Computed values

According to rMS-RPBEl, MnNiPtSc (No. 216) has a net magnetic moment of 1.19 μB per atom.